Calculated properties

| Compound | Case | Functional | Remark | Result |
|---|---|---|---|---|
| HfCl4 adsorbed on InP(100)-(2×2), ending in P dimers with one H each | associative (non-dissociative) adsorption at 0.72 nm⁻² | r2SCAN+rVV10 | - | Q_Bader(adsorbate), net -0.24 e; vacuum level shift upon adsorption 0.64 eV |
| bare NiAl (110) substrate | N atom (bonded to 2 C and Si) of intact adsorbed SiH(NMe2)3, θ = 1.08 nm⁻² | PBEsol ΔSCF on r2SCAN+rVV10 geometries | not checked against measurements; at best metastable, as a reacted form is lower; the hole is probably overscreened in this small cell; a charge-transfer final state, so the main line may lie higher | N 1s XPS chemical shift vs. gas-phase SiH[N(CH3)2]3 (N bonded to 2 C and Si) after adding the surface's pre-adsorption work function 1.09 eV |
| an isolated pair of neutral Cs and Ir atoms | lowest electronic state found, spin-unrestricted | scalar-relativistic CCSD(T) | unlike r2SCAN's | N↑ − N↓ at 2.2 Å separation 0.00 |
| reaction NiCp2(g) + 6 SiH2Cl2(g) → NiSi2(s) + 2 CpH(g) + 4 SiHCl3(g) + 3 H2(g) | - | r2SCAN+rVV10//rev-vdW-DF2 | this method missed its lab check, putting depositions too far uphill | reaction energy (electronic) -2.14 eV; Δ_rG at 200 °C, p_i = 1 bar for every gas -2.95 eV; Δ_rG at 300 °C, p_i = 1 bar for every gas -3.11 eV; Δ_rG at 400 °C, p_i = 1 bar for every gas -3.28 eV |
| gas-phase negative ion formation via e⁻ + SiClBr2I → SiClBrI + Br⁻ | - | r2SCAN-D4//ωB97X-D3(BJ) | not checked against measurements | thermochemical threshold at 0 K 0.31 eV |
| SiO2(101) (α-cristobalite, 4.9 F nm⁻²) | surface F atom (bonded to Si, and to Zr of the adsorbate; level with the adsorbate-free surface's top heavy atom) beside intact adsorbed ZrCl4, θ = 0.61 nm⁻² | PBEsol ΔSCF on r2SCAN+rVV10 geometries | its lab check passed, but had no case like this | F 1s core-electron binding energy (CEBE) from the adsorbate-free substrate's vacuum level on a scale anchored to one measured line 693.55 eV |
| a shorted capacitor of tetragonal (P4mm) BaTiO3 (001) between Ag(001) electrodes | 17 cation planes thick, ending in BaO, fcc Ag strained to fit the film, abrupt single-domain model | LDA on r2SCAN+rVV10 geometries | not checked against measurements; sensitive to the k-mesh | out-of-plane electric field E_z inside the film (negative if antiparallel to P) -2.3 MV/cm |
| the gas-phase reaction GaH2(NHMe) → GaH3 + HN=CH2 | - | ωB97M(2)//PBE0-D3(BJ) | not checked against measurements | ΔH^‡(298 K), single step 163.9 kJ mol⁻¹ |